subsurface O_i beneath Al/Co-terminated CoAl(110), the most weakly bound atom of an adsorbed layer of 4.4 O atoms/nm² (3 per cell), with the others left on the surface, most stable site 2.15 to 4.3 Å deep / rev-vdW-DF2 (remark: this method missed its lab check on pure metals; magnetic, but relaxed without spin) / energy relative to adsorbed O: 2.97 eV